Calculated properties

otherwise unpassivated InSb(110) surface, reaction CH3* + H* → CH4(g) (recombinative desorption) at two bonded surface atoms (In-CH3 and Sb-H), A = 1.80 nm² per surface cell
functional: ωB97M-V//r2SCAN+rVV10
remark: not checked against measurements
ΔE_rxn (separated products): -0.57 eV
ΔE_r to the adsorbed product state, prior to desorption: -0.80 eV
desorption energy of the gaseous product: 0.22 eV

aqueous conversion of [TeO2(H3SiO4)(OH)3]²⁻ (octahedral, singlet, ligand bound by 1 O, protonated at O ×3) to [TeO(H2SiO4)(OH)4]²⁻ (octahedral, singlet, ligand bound by 1 O, protonated at O ×2), balanced by liquid water; ligand, in any protonation state: silicate
functional: ωB97M-V/SMD//B3LYP-D4 with 12 explicit outer waters and a learned potential's vibrations
remark: not checked against measurements; unsure by about 10 kJ/mol
change in standard Gibbs free energy at 25 °C: 7.0 kJ/mol

Nb_2 cluster on a 1T-HfS₂ monolayer, no reaction with the surface
functional: r2SCAN+rVV10
remark: this method missed its lab check
E(heaped or upright) − E(flat-lying): 2.35 eV

atomic N adsorbed on chlorinated α-Al2O3(0001), with 5.1 terminal Cl and 5.1 bridging OH per nm², coverage of 0.73 × 10¹⁴ cm⁻²
functional: r2SCAN+rVV10
remark: at best metastable, as a reacted form is lower in r2SCAN+rVV10
shortest hydrogen bond donated by surface O-H groups, H···N distance: 2.02 Å

reaction Rh(MeCp)(chd)* → Rh(cyclo[C(CH2)CHCHCHCH])(chd)* + H* on Rh(111) precovered with 7.6 O per nm², 1.57 nm² cell, chd: 1,3-cyclohexadiene
functional: r2SCAN+rVV10//rev-vdW-DF2
remark: the same calculation in rev-vdW-DF2 missed its lab check on clean surfaces' barriers; includes a transfer of charge that depends on the cell, and is probably overstated; the layer has a lower arrangement that the search missed; the barrier may be too high, as the path starts above the reactants' lowest state; the layer rearranges into a higher form than its reference, and a lower one may exist; the search may have missed a lower arrangement of the layer; the slab's lower magnetic state isn't used
activation barrier relative to the adsorbed reactant: 0.50 eV

4H-SiC(1-100) with an overlayer of SiO₂, interstitial C (charge +1; spin moment 1 μB; 3.5 Å into the amorphous SiO2 from the interface; nearest its centre are C at 0.0 Å, O at 1.1 Å and O at 2.8 Å) in a stack
functional: PBEsol on HSE06 geometries
remark: atoms' shifts narrowly missed their lab check; one small model of the interface; atoms move off their sites
defect-induced initial-state ΔE_B(O 1s) for one atom at a distance of 1.1 Å from the defect center: 1.64 eV
defect-induced initial-state ΔE_B(O 1s) for one atom at a distance of 2.8 Å from the defect center: 0.28 eV
defect-induced initial-state ΔE_B(O 1s) for one atom at a distance of 2.9 Å from the defect center: 1.16 eV
defect-induced initial-state ΔE_B(O 1s) for one atom at a distance of 3.0 Å from the defect center: 0.54 eV
defect-induced initial-state ΔE_B(O 1s) for one atom at a distance of 3.1 Å from the defect center: 0.46 eV
defect-induced initial-state ΔE_B(O 1s) for one atom at a distance of 3.3 Å from the defect center: 0.82 eV

(110) ZnF₂, ligand transfer F* + AlCl(CH3)2 → Cl* + AlF(CH3)2, which hands Cl to a top Zn atom (originally bonded to 5 F; already with 1 Cl in place of as many F), surface area of 1.65 nm² per cell
functional: ωB97M-V//r2SCAN+rVV10
remark: r2SCAN+rVV10 missed its lab check on barriers; a higher saddle may lie on the way; a lower path may exist; other bonds change too
reaction barrier with respect to the path's starting point: 0.35 eV
relative energy of the transition state, with the separated reactants as zero: -1.74 eV
barrier for the reverse step, starting from the adsorbed products: 0.03 eV

B transport along the Σ11 (113)/[1-10] symmetric tilt grain boundary in face-centred cubic Ir
functional: r²SCAN
remark: this method missed its lab check
energy of B in the substitutional position above its ground-state configuration there: 0.80 eV
relative energy of interstitial B, referenced to the most stable B state there: 0.00 eV

wurtzite aluminum nitride, Ga_Al-Nᵢ pair, charge +1, spin 1, about Cs symmetry, nucleus: Al with 4 N at 1.86 to 1.90 Å, 5.28 Å from the atom with the most spin, mean of 2 alike
functional: HSE06
²⁷Al quadrupolar coupling constant: -2.67 MHz
asymmetry parameter of the electric-field-gradient (EFG) tensor: 0.88
integrated spin magnetization in the atom's Voronoi volume: 0.004 electrons
l = 0 projected spin population in the atom's PAW sphere: 0.001 electrons
p-orbital spin population in the atom's PAW sphere: 0.002 electrons

ferroelectric orthorhombic (Pca2_1) Hf₀.₅Zr₀.₅O₂(001) sandwiched between RuAl(110) electrodes under short-circuit conditions, 8 cation planes thick, ordered alloy, CsCl-type RuAl strained to fit the film, abrupt single-domain model, polarization counted from cubic fluorite, with 1/2 O removed for each outermost cation at its top interface
functional: TASK on r2SCAN+rVV10 geometries
remark: not checked against measurements
shift in the average of the top and bottom electron barriers on switching the polarization from down to up: 0.06 eV

clean (100)-oriented MgO surface, F atom (in C4F5; bonded to C; F-C 1.31 Å; one of 2 alike) of reacted hexafluorobutadiene (split into C4F5 (on Mg and O) and F (on Mg)), coverage 0.71 × 10¹⁴ cm⁻²
functional: r2SCAN ΔSCF on r2SCAN+rVV10 geometries
remark: its lab check passed, but had no case like this; other products may be lower
binding energy E_b of the fluorine 1s level with respect to the vacuum level of the surface without adsorbates (calibrated to one measured line): 693.19 eV

RuO(chd) adsorbed on Ru(10-15) precovered with 11.8 O per nm², 1.35 nm² cell, chd: 1,3-cyclohexadiene
functional: r2SCAN+rVV10//rev-vdW-DF2
remark: the same calculation in rev-vdW-DF2 missed its lab check on clean surfaces; the layer rearranges into a higher form than its reference, and a lower one may exist; an adsorbed state may be short-lived; the search may have missed a lower arrangement of the layer; it binds differently on the clean surface
shift in adsorption energy vs. the clean surface (positive if weaker): 3.52 eV